Computed values

According to r²SCAN+rVV10, Li5B4C6 [C2/m] has a density of 2.26 g/cm³, an energy above competing phases of 19 meV/atom, a cohesive energy of 5.66 eV/atom and a states at Fermi level of 0.11 per eV per atom.
In the lab, BN (R3m) shows a density of 2.25 g/cm³ (rhombohedral). In the lab, BN (phase not stated) shows a cohesive energy of 6.68 eV per atom (heats of formation). According to r2SCAN meta-GGA, r-boron nitride has a density of 2.22 g/cm³, an energy above competing phases of -1241 meV/atom and a cohesive energy of 6.87 eV/atom.
According to r2SCAN meta-GGA, LuNbO4 [I41/amd] has a density of 6.55 g/cm³, an energy above competing phases of 135 meV/atom and a cohesive energy of 6.98 eV/atom.
According to r2SCAN meta-GGA, Ir3SrGe2 [P6/mmm] has a density of 12.63 g/cm³, an energy above competing phases of 45 meV/atom, a cohesive energy of 5.71 eV/atom and a states at Fermi level of 0.39 per eV per atom.